* Ag2Te3 in Fdd2: r2SCAN+rVV10 heat of formation 0.1 eV/atom